Simulation summary

Compound	System	Theory	Remark	Energy relative to the wurtzite film [meV per formula unit]
Gd-substituted AlN in the layered hexagonal phase, kept flat, with Gd at 8.33% cation-site occupancy	epitaxial constraint: wurtzite-phase (0001), biaxial strain +1%, single quasirandom configuration, Al44Gd4N48	DFT (PBEsol)	not checked against measurements	314.1
B-substituted Al0.67Sc0.33N in the layered hexagonal phase, kept flat, with B at 16.7% cation-site occupancy	epitaxial constraint: wurtzite-phase (0001), biaxial strain -1%, single quasirandom configuration, Al24Sc16B8N48	HSE06 on r2SCAN+rVV10 geometries	not checked against measurements	235.9
Y-substituted GaN in the layered hexagonal phase, kept flat, with Y at 8.33% cation-site occupancy	epitaxial constraint: wurtzite-phase (0001), biaxial strain -3%, single quasirandom configuration, Ga44Y4N48	r2SCAN+rVV10	not checked against measurements	618.2
planar-constrained hexagonal h-AlN with 16.7% of the cations replaced by Mg and 8.33% by Ta	epitaxial constraint: wurtzite-phase (0001), biaxial strain -3%, single quasirandom configuration, Al36Mg8Ta4N48	r2SCAN meta-GGA	not checked against measurements	566.0